DFT results

With DFT (LDA), we obtain for ordered Hf₀.₅Ti₀.₅NiSi₀.₅Ge₀.₅ (space group Cm) (remark: doubtful: it includes the strain energy of another functional's geometry) a ΔH_mix relative to HfTiNi₂Si₂ (R3m) and HfTiNi₂Ge₂ (R3m) of -1.183 meV per atom.